When La2Y4Li5Cu (I4/mmm) is calculated with SevenNet-l3i5 (machine-learned potential), the shear modulus (Hill average) is 9.86 GPa, the Young's modulus (Hill average) is 26.90 GPa, the elastic constant C11 is 49.71 GPa, the elastic constant C12 is 26.09 GPa, the elastic constant C13 is 27.71 GPa and the elastic constant C33 is 38.27 GPa.
We ran TM on rocksalt yttrium mononitride (+0.75% uniaxial strain along [001]) and found that its theoretical band gap is 0.20 eV. Experimentally, unstrained YN (Fm-3m) has a band gap of 1.5 eV.